At the ωB97X-D3(BJ) level, gaseous RhF6⁺ (singlet, in loosely held pieces, cation of: rhodium hexafluoride) shows a minimum interatomic separation between Rh and F of 1.754 Å.